Computed values

Al2GaN3, (010) thin film, roughly 14 Å in thickness, corresponding to a {110} face of the cubic parent | DFT-PBEsol | ionisation energy 5.64 eV
K2PtC2 (P-3m1), (11-20) surface, 10.2 Å film | TPSS | ionisation energy 2.12 eV